DFT results

Within DFT-PBEsol, PtHgO2 (P21/c) (-2% uniaxial strain along [010]) is found to have an atomic volume of 14.8 Å^3/atom. Within DFT-r2SCAN, a sheet of BSb (+3.6% biaxial strain in its plane) is found to have a calculated E_gap of 0.55 eV. Within DFT-PBEsol, ordered PdRuGe₀.₅Si₀.₅ (#187) is found to have a density of electronic states g(E) within roughly 0.2 eV on either side of the Fermi level of 0.721 states/eV per atom. IrMn (#65) was studied in DFT-r2SCAN (remark: not the ground state), where its formation energy equals -0.14 eV per atom. Ga2Al3As5 (I-4m2) (-0.8% biaxial strain in the (001) plane) was studied in revPBE+D3(BJ), where its atomic volume equals 22.2 Å^3/atom. Within RPBE, Pb₃Si (#156) is found to have a density of electronic states g(E) within roughly 0.2 eV on either side of the Fermi level of 0.439 states/eV per atom. Within DFT-HSE06, LaBiFe₂O₆ (#146) (+0.8% biaxial strain in the (0001) plane) is found to have a total magnetic moment per atom of 1.00 μ_B/atom. ordered TiNiGe₀.₅Si₁.₅ (#6) was studied in DFT-PBE, where its atomic volume equals 14.1 Å^3/atom.